DFT results

rev-vdW-DF2 gives the reaction IrCp(CO)2* + O* → Ir(CO)2* + cyclo[CH(O)CHCHCHCH]* on Ir(111) precovered with 5.0 O per nm² (1.61 nm² of surface per periodic cell) (remark: this method missed its lab check on clean surfaces' barriers; an adsorbate's ring lies on the surface, and has nearly left its metal; the barrier may be too low, as DFT didn't follow the whole path; DFT didn't follow the whole path) an activation barrier from reactants adsorbed at infinite separation of 1.35 eV.
RPBE//rev-vdW-DF2 predicts that RuF5* + H* → RuF4* + HF* on RuAl(100) (Al termination, precovered with 14.9 H per nm²) (1.07 nm² of surface per periodic cell) (remark: the layer rearranges into a higher form than its reference, and a lower one may exist; only an estimate, as no saddle converged) has an activation barrier from reactants adsorbed at infinite separation of 2.64 eV.